Simulation summary

According to r2SCAN, In diffusion in the Ru bulk (remark: this method missed its lab check) has a migration barrier of the pair of substitutional In and a vacancy on Ru sites of 2.47 eV.